DFT results

crystal	system	functional	shortest interfacial Mn-O bond, adsorbate Mn to substrate O [Å]	largest Mn-C bond length change, adsorbed minus free molecule [Å]
Mn(EtCp)2 adsorbed on α-cristobalite SiO2(101) with 4.9 single silanols per nm²	molecular adsorption, coverage 0.61 nm⁻²	r²SCAN+rVV10	2.62	0.116